rSCAN gives cubic lead hafnate (relaxed from Pmmm) an energy relative to the Pm-3m phase of 0.00 meV atom⁻¹. TPSS predicts that tetragonal lead titanate [P4mm, #99] (remark: doubtful: it includes the strain energy of another functional's geometry) has an energy relative to the Pm-3m phase of -2.15 meV atom⁻¹. AM05 predicts that yttrium orthoaluminate perovskite (remark: doubtful: it includes the strain energy of another functional's geometry) has an energy relative to the Pm-3m phase of -131.7 meV atom⁻¹. PBEsol predicts that SrSnO3 (strontium stannate) [Imma, #74] has an energy relative to the Pm-3m phase of -45.32 meV atom⁻¹. LDA predicts that rhombohedral Sb [R-3m] (remark: doubtful: it includes the strain energy of another functional's geometry) has an energy relative to the Pm-3m phase of -48.92 meV atom⁻¹. PBE predicts that cubic perovskite barium zirconate (initially P4mm) (remark: doubtful: it includes the strain energy of another functional's geometry) has an energy relative to the Pm-3m phase of -0.03 meV atom⁻¹. PBE+D2 predicts that bcc tin [Im-3m, #229] (remark: doubtful) has an energy relative to the Pm-3m phase of -65.06 meV atom⁻¹. MACE-MPA-0+D3(BJ) (machine-learned potential) gives cubic calcium zirconate (Cmmm starting structure) an energy relative to the Pm-3m phase of 0.00 meV atom⁻¹. PBE predicts that cubic perovskite lead zirconate (relaxed from Pmmm) has an energy relative to the Pm-3m phase of 0.00 meV atom⁻¹. MACE-MPA-0 (machine-learned potential) gives intermetallic CuHg3 [Fm-3m, #225] an energy relative to the Pm-3m phase of 25.14 meV atom⁻¹. MACE-MPA-0 (machine-learned potential) predicts that orthorhombic barium metaplumbate (initial structure: Imma) has an energy relative to the Pm-3m phase of -21.75 meV atom⁻¹. r2SCAN predicts that ReO3-type aluminum fluoride (initial space group R32) has an energy relative to the Pm-3m phase of 0.02 meV atom⁻¹.